DFT results

wurtzite CdS (P63mc, No. 186), barium at the cadmium position
functional: r²SCAN+rVV10 with HSE06 band edges
remark: a further charge may be stable
only stable charge state q: 0.00 e

Ga3AlP4 (P-43m), Sc on Ga's site, an ordered alloy
functional: r²SCAN with HSE06 band edges
only stable charge state q: 0.00 e

rhombohedral Bi2Se3, antimony at the bismuth position
functional: r²SCAN+rVV10 with HSE06 band edges
remark: this method missed its lab check
only stable charge state q: 0.00 e

cubic AlSb, scandium at the aluminum position
functional: HSE06 hybrid DFT
only stable charge state q: 0.00 e

InAlP2 (P-4m2), As on P's site
functional: DD-RSH-CAM
only stable charge state q: 0.00 e